First-principles data

Formula & Case & Theory & Remark & Result \\
\hline
the aqueous cleavage of the Si-N bond of Si(OPO(OH)2)(OH)2-NHSiH3 (a cluster model of nitride in phosphoric acid) by H2PO4⁻ & 3 further explicit waters, etchant at 1 mol/L, associative path & r2SCAN-D4/SMD//B3LYP-D4 & this method missed its lab check; the change with temperature is unreliable; ωB97M-V's Si-N barriers are far below those from measured etch rates & log10 of the pseudo-first-order Eyring rate constant per bond in s⁻¹ at 80 °C and 1 mol/L etchant 7.3; log10 of the pseudo-first-order Eyring rate constant per bond in s⁻¹ at 160 °C and 1 mol/L etchant 8.3 \\
amorphous InGaZnO_x (In/Ga/Zn molar ratio 2/1/3) & O atom (bonded to 1 Ga and 2 Zn; 3.19 Å from the defect) at an O vacancy (charge +2; the missing O was bonded to 2 In and 2 Zn; nearest metals In at 2.4 Å, In at 2.4 Å, Zn at 2.6 Å, Zn at 3.4 Å and Zn at 3.5 Å) & HSE06 on r2SCAN geometries & such values missed their lab check; a learned potential made the glass & NQCC C_Q for ¹⁷O 2.14 MHz \\